DFT results

* ordered Ta₂W₂.₅Mo₀.₅ (space group P4/mmm): r2SCAN D(E) averaged from about 0.4 eV below to about 0.4 eV above E_F 0.577 states/eV per atom
* Ti₃Mo₂Si₃C₈ (space group P3m1), Al substituting for Si (Al(Si)) (site 1 of 3), 16.7% Al substitution: HSE06 D(E) averaged from about 0.4 eV below to about 0.4 eV above E_F 0.250 states/eV per atom
* Ge₅Si₂C (space group Cm): GFN1-xTB (tight binding) D(E) averaged from about 0.4 eV below to about 0.4 eV above E_F 0.093 states/eV per atom
* La₂Ag₃Cu (space group Pmm2): HSE06 D(E) averaged from about 0.4 eV below to about 0.4 eV above E_F 0.605 states/eV per atom
* Ta₆Nb₂CN₃ (space group P2/m), neutral Ta-on-Nb antisite defect (Ta(Nb)), supercell size: 24 atoms: r2SCAN+D3(BJ)-ATM D(E) averaged from about 0.4 eV below to about 0.4 eV above E_F 0.396 states/eV per atom
* CuNiP (space group F4̄3m), Zn substituting for Ni (Zn(Ni)), 1/8 substitution: PBEsol D(E) averaged from about 0.4 eV below to about 0.4 eV above E_F 0.554 states/eV per atom
* MgIn₁₂Sn₃ (space group P4/mmm), neutral Sn-on-In antisite defect (Sn(In)) (site 4 of 5), supercell size: 32 atoms: LDA D(E) averaged from about 0.4 eV below to about 0.4 eV above E_F 0.429 states/eV per atom
* Nb₂Mo₂CN₃ (space group P3m1), vanadium substituting for Nb (site 2 of 2), 25% V substitution: WC D(E) averaged from about 0.4 eV below to about 0.4 eV above E_F 0.459 states/eV per atom
* Ti₅In₂ (space group C2/m), Cd substituting for In (Cd(In)), 1/8 substitution: GAM D(E) averaged from about 0.4 eV below to about 0.4 eV above E_F 1.190 states/eV per atom
* TaRhCu₂ (space group I4̄m2), neutral Cu vacancy (V(Cu)) (site 1 of 2), supercell size: 36 atoms: HSE06 D(E) averaged from about 0.4 eV below to about 0.4 eV above E_F 0.309 states/eV per atom
* WPt₁₂ (space group Im3̄), neutral Pt vacancy (V(Pt)), supercell size: 26 atoms: WC D(E) averaged from about 0.4 eV below to about 0.4 eV above E_F 1.093 states/eV per atom
* Pb₂HgSnTe₂Se₂ (space group P2/m): LDA D(E) averaged from about 0.4 eV below to about 0.4 eV above E_F 0.274 states/eV per atom
* TiSn₂TaS₈, neutral S vacancy (V(S)) (next to 2 Sn and 1 Ti) in a sheet, supercell size: 36 atoms: r2SCAN+SOC D(E) averaged from about 0.4 eV below to about 0.4 eV above E_F 0.137 states/eV per atom
* MgSc₄Ir₂Cu (space group R3̄m), neutral Sc vacancy (V(Sc)) (next to 1 Cu, 4 Ir, 3 Mg and 6 Sc), supercell size: 32 atoms: r2SCAN D(E) averaged from about 0.4 eV below to about 0.4 eV above E_F 0.636 states/eV per atom
* Zr₄GaC₂P (space group P6̄m2), Hf substituting for Zr (Hf(Zr)) (site 2 of 2), 25% Hf substitution: PBEsol D(E) averaged from about 0.4 eV below to about 0.4 eV above E_F 0.411 states/eV per atom
* Fe3Co3PdNi9 (space group Pm): PBEsol D(E) averaged from about 0.4 eV below to about 0.4 eV above E_F 1.057 states/eV per atom, DOS spin polarization near E_F -57.08 %, maximum spin magnetic moment on a single atom 2.785 μB
* Zr₂RuPtGe₂ (space group Pmc2₁): SCAN D(E) averaged from about 0.4 eV below to about 0.4 eV above E_F 0.546 states/eV per atom
* Sc2Pt3CuSi4 (space group P-4m2), neutral Pt-on-Sc antisite, 40-atom cell: r2SCAN+D3(BJ) D(E) averaged from about 0.4 eV below to about 0.4 eV above E_F 0.373 states/eV per atom
* TiRhPdCu (space group Pmmm), neutral Pd-on-Ti antisite defect (Pd(Ti)), supercell size: 32 atoms: PBEsol D(E) averaged from about 0.4 eV below to about 0.4 eV above E_F 0.395 states/eV per atom
* ScHfGa₆ (space group P4/mmm), neutral Sc-on-Ga antisite defect (Sc(Ga)) (next to 8 Ga and 4 Hf), supercell size: 32 atoms: r2SCAN D(E) averaged from about 0.4 eV below to about 0.4 eV above E_F 0.356 states/eV per atom
* Hf₂Ge (space group I4/mcm): AM05 D(E) averaged from about 0.4 eV below to about 0.4 eV above E_F 0.450 states/eV per atom
* Y₄Lu₄C₃N (space group C2/m): PBEsol D(E) averaged from about 0.4 eV below to about 0.4 eV above E_F 0.733 states/eV per atom, mixing energy relative to Y₈C₃N and Lu₈C₃N in the R3̄m structure 2.435 meV/atom
* ScCu₅Ga₇ (space group Cm), Si substituting for Ga (Si(Ga)) (next to 4 Cu, 9 Ga and 1 Sc), 1/14 substitution: PBEsol D(E) averaged from about 0.4 eV below to about 0.4 eV above E_F 0.266 states/eV per atom
* Nb2Pt3S6Se4 (space group P3m1), neutral Pt-on-S antisite (site 3 of 6), 45-atom cell: r2SCAN+D3(BJ) D(E) averaged from about 0.4 eV below to about 0.4 eV above E_F 0.321 states/eV per atom
* Zr6FeGa2 (space group P-62m), neutral N interstitial, 27-atom cell: r2SCAN+rVV10 D(E) averaged from about 0.4 eV below to about 0.4 eV above E_F 0.903 states/eV per atom
* TiCoSi (space group P6̄2m): HSE06 (remark: doubtful: the average over energy may be far from the value at the Fermi level itself, and can even change the other way) D(E) averaged from about 0.4 eV below to about 0.4 eV above E_F 0.321 states/eV per atom
* inverse Heusler Fe2CoSi (space group F-43m), neutral Si vacancy, 32-atom cell: PBEsol D(E) averaged from about 0.4 eV below to about 0.4 eV above E_F 0.705 states/eV per atom, DOS spin polarization near E_F 14.64 %, net spin magnetisation per cell 36.72 μB, maximum spin magnetic moment on a single atom 2.587 μB
* Y₅Si₃ (space group I4/mcm): r2SCAN+D3(BJ) D(E) averaged from about 0.4 eV below to about 0.4 eV above E_F 0.984 states/eV per atom
* Ta2W2Ru (space group I4/mmm), neutral W vacancy, 25-atom cell: r2SCAN D(E) averaged from about 0.4 eV below to about 0.4 eV above E_F 0.570 states/eV per atom
* MoSn₃S₄Te₄ (space group Cm), neutral Mo-on-Te antisite defect (Mo(Te)) (3-fold site), supercell size: 24 atoms: AM05 D(E) averaged from about 0.4 eV below to about 0.4 eV above E_F 0.401 states/eV per atom
* Ir₃RhAl₄ (space group I4/mmm): SG4 D(E) averaged from about 0.4 eV below to about 0.4 eV above E_F 0.329 states/eV per atom
* TiTe (space group Pnma): PBEsol D(E) averaged from about 0.4 eV below to about 0.4 eV above E_F 0.734 states/eV per atom